When chalcopyrite GaInP2 (at a temperature of 600 K) is calculated with r²SCAN, the lattice component of thermal conductivity (κ_l) is 16 W m⁻¹ K⁻¹, the lattice thermal conductivity κ_pure of isotopically pure material is 17 W m⁻¹ K⁻¹, the polycrystalline lattice thermal conductivity (100 nm grain size) is 6.6 W m⁻¹ K⁻¹, the thermal diffusivity α (lattice only) is 9.4 mm²/s, the ρc_v is 1.76 MJ/(m³ K) and the heat-capacity-weighted anharmonic phonon linewidth as a percentage of frequency is 0.74. When monoclinic TaS3 [P2_1/m] is calculated with r²SCAN + spin-orbit coupling (remark: The undoped crystal's own electrons and holes change the coefficient by 10 μV/K or more up to 10¹⁹ per cm³ at 300 K, up to 10²⁰ at 600 K and up to 10²⁰ at 900 K, and the second set's often at heavier doping and lower temperature too. Those values, of which some even have their sign reversed, hang on the gap, and on giving electrons and holes the same relaxation time. r2SCAN usually makes a gap too narrow. HSE06 gives these bands a gap of 0.49 eV), the intrinsic carrier conc. (T = 300 K) is 2.2e+18 cm⁻³, the intrinsic carrier conc. (T = 600 K) is 2.9e+19 cm⁻³ and the intrinsic carrier conc. (T = 900 K) is 8.6e+19 cm⁻³. When monoclinic TaFe2Te3 [P2_1/m] is calculated with r²SCAN+rVV10 (remark: without LO-TO splitting), the maximum zone-center phonon frequency (no LO-TO splitting) is 273 cm^-1. We ran r²SCAN on orthorhombic CuKPO4 [Cmce] (at a temperature of 600 K) and found that its frequency at which the normalised accumulated lattice thermal conductivity reaches 50% is 54 cm^-1 and its frequency at which the normalised accumulated lattice thermal conductivity reaches 90% is 283 cm^-1. We ran r²SCAN+U on tetragonal Zn2VO9P2 [I4cm] and found that its rms atomic displacement of zinc per Cartesian direction at 298 K is 0.102 angstrom, its rms atomic displacement of vanadium per Cartesian direction at 298 K is 0.098 angstrom, its rms atomic displacement of phosphorus per Cartesian direction at 298 K is 0.086 angstrom and its rms atomic displacement of oxygen per Cartesian direction at 298 K is 0.128 angstrom. We ran r²SCAN+U on inverse spinel CuFe2O4 [Imma] and found that its rms displacement of Cu along the a axis at 298 K is 0.066 angstrom, its rms displacement of Cu along the b axis at 298 K is 0.067 angstrom, its 298 K rms displacement ⟨u_c²⟩^(1/2) of copper atoms is 0.086 angstrom, its rms displacement of Fe along the a axis at 298 K is 0.067 angstrom, its rms displacement of Fe along the b axis at 298 K is 0.064 angstrom and its 298 K rms displacement ⟨u_c²⟩^(1/2) of iron atoms is 0.072 angstrom. When orthorhombic Ba4SeS3 [Cmmm] is calculated with r²SCAN+rVV10, the rms displacement of S along the a axis at 298 K is 0.107 angstrom, the rms displacement of S along the b axis at 298 K is 0.106 angstrom and the 298 K rms displacement ⟨u_c²⟩^(1/2) of sulfur atoms is 0.106 angstrom. When orthorhombic InBa4O2 [Ima2] is calculated with r²SCAN+rVV10, the volume is 31.3 Å3/atom.